Computed values

SrCoGe2O6 (C2/c) by PBEsol -> heat of formation -1.81 eV atom⁻¹
AuBi2Sb (R-3m) by PET-OMAD-S (machine-learned potential) -> heat of formation 0.01 eV atom⁻¹
In2Ga2Al3N7 (R3m) by MACE-MPA-0 (machine-learned potential) -> heat of formation -0.69 eV atom⁻¹
Hf8B3C5 (I4/mmm) by MACE-MPA-0 (machine-learned potential) -> heat of formation -0.76 eV atom⁻¹
Ti8Ru5Ir (P1) by PBEsol -> heat of formation -0.68 eV atom⁻¹
BaHfSe3 (Cmcm) by WC (remark: doubtful: it includes the strain energy of another functional's geometry) -> heat of formation -1.58 eV atom⁻¹
KTlAu2Te2 (P-3m1) by MS0 (remark: doubtful: it includes the strain energy of another functional's geometry) -> heat of formation -0.48 eV atom⁻¹
Ir3Rh5Co8 (P3m1) by HSE06 (remark: doubtful: the cell isn't fully relaxed) -> heat of formation -0.09 eV atom⁻¹